DFT results

Compound & Space group & System & Functional & Remark & Result \\
\hline
orthorhombic Ni₆PdIr₂Fe₃ & Pmm2, #25 & +2.4% biaxial strain in the (001) plane, other dimensions held & HSE06 & - & density of states within about 0.4 eV of the Fermi level 0.297 states/eV per atom; spin polarisation near the Fermi level -0.37 %; largest spin moment on one atom 3.605 μB \\
rhombohedral Tl₂CaSe₂O₈ & R-3m, #166 & - & HSE06 & - & density 5.603 g/cm³; mean distance to the nearest neighbour 1.835 Å; lattice constant a 5.733 Å; lattice constant c 22.95 Å; mean distance from the Ca site to its 6 nearest neighbours 2.487 Å \\
HfGeSeTe3 & Cmc21 & at 6 GPa & rev-vdW-DF2 & - & theoretical band gap 0.00 eV \\
triclinic BiTe₂I₄ & P-1, #2 & - & LDA & - & formation energy -0.55 eV/atom \\
tetragonal In₅CN₄ & I4/m, #87 & - & GFN1-xTB (tight binding) & - & volume 14.4 Å³/atom \\
cubic SnHf₃ & Pm-3m, #221 & - & PET-OMat-S (machine-learned potential) & - & volume 21.7 Å³/atom \\
tetragonal ordered MgIn₀.₇₅Ga₀.₂₅ & P4/mmm, #123 & - & HSE12s & - & theoretical band gap 0.00 eV \\
tetragonal AlMo₂Ni₃ & P4/mmm, #123 & - & HSE06 & - & theoretical band gap 0.00 eV \\
tetragonal Al₃Cr₄Ta & P4/mmm, #123 & - & PBEsol & - & magnetic moment 1.06 μB/atom \\
Au2Cr2O7 & C2/m & on the lattice of Ag2Cr2O7 & r2SCAN & - & mean distance to the nearest neighbour 1.770 Å; mean distance from the Au site to its 6 nearest neighbours 2.358 Å \\
orthorhombic Zn₂CuBa & Cmcm, #63 & +3% biaxial strain in the (100) plane & r2SCAN & doubtful: the average over energy may be far from the value at the Fermi level itself, and can even change the other way & density of states within about 0.2 eV of the Fermi level 0.420 states/eV per atom \\
monoclinic Sn₃O₄ & P2₁/c, #14 & +1.5% uniaxial strain along [001], other dimensions held & B3LYP & - & theoretical smallest direct gap 3.322 eV \\